HSE06 predicts that interstitial H adjacent to S substituting for N in c-BN (charge +1, spin 1/2, about Cs symmetry, nucleus: B with 4 N at 1.53 to 1.59 Å, 2.21 Å from the atom with the most spin, mean of 2 alike) (remark: this charge is never the stable one; in a test radical the isotropic part was over 25% off the all-electron value) has a principal ¹¹B hyperfine value (smallest in size) of 11.8 MHz, a principal ¹¹B hyperfine value (middle in size) of 13.8 MHz, a principal ¹¹B hyperfine value (largest in size) of 15.9 MHz and a core-polarization part of the isotropic ¹¹B hyperfine coupling of -0.04 MHz.